NbRu4Ba6TlO18 in P-3m1 was studied in HSE06 hybrid DFT, where its theoretical bandgap energy equals 0.71 eV. ScHf3N in Pmn21 was studied in HSE06 hybrid DFT, where its theoretical bandgap energy equals 0.00 eV.